Al at the Cu/α-Al2O3 coincidence phase boundary, (111) plane of Cu against the O-terminated (0001) plane of α-Al2O3 (substituting on the most open Cu site, one solute atom per 0.72 nm², matched at 13:4 surface cells, rotated by 13.9°, Al2O3 strained by -4.2% and -4.2%) was studied in r2SCAN (remark: not checked against measurements; an idealized interface, with no sites tried inside the Al2O3; a lower, rearranged form isn't counted; it has slipped into the other material's first layer; the host has moments that may be an artifact), where its impurity segregation energy with respect to the substitutional position in bulk Cu (negative = attractive) equals -0.04 eV. W at the coincidence-type interphase boundary between (111)-oriented Cu and (0001)-oriented, Ta-terminated trigonal Ta2N (substituting on the most open Cu site, one solute atom per 0.72 nm², matched at 13:9 surface cells, rotated by 13.9°, Ta2N strained by -1.2% and -1.2%) was studied in r2SCAN (remark: not checked against measurements; an idealized interface, with no sites tried inside the Ta2N), where its impurity segregation energy with respect to the substitutional position in bulk Cu (negative = attractive) equals -1.06 eV. Within r2SCAN, Hf at the Σ3 (112)[1-10] symmetric tilt grain boundary in fcc Cu (substituting for Cu 3.2 Å from the boundary plane, one solute atom per 0.63 nm²) (remark: this method missed its lab check) is found to have an impurity segregation energy with respect to the substitutional position in bulk Cu (negative = attractive) of -0.39 eV. In at the coincidence-site interface formed by Cu(111) and 3C-SiC(-1-1-1) with C termination (one solute atom per 0.72 nm², matched at 13:9 surface cells, rotated by 13.9°, SiC strained by -1.4% and -1.4%) was studied in r2SCAN (remark: not checked against measurements; an idealized interface, with no sites tried inside the SiC), where its minimum segregation energy over all sites, relative to a substitutional site in bulk Cu (negative if bound) equals -0.12 eV.